DFT results

[DFT-HSE06] CaMgAg4Se8 (I-4): Hill shear modulus = 11.89 GPa, isotropic Young's modulus in the Voigt–Reuss–Hill (VRH) scheme = 32.81 GPa, highest zone-center phonon frequency of the computed cell = 241.8 1/cm, polycrystalline Poisson's ratio ν (Hill average) = 0.379, longitudinal wave speed c_L in a polycrystal = 3.290 km s⁻¹, S-wave velocity of the polycrystalline material = 1.450 km s⁻¹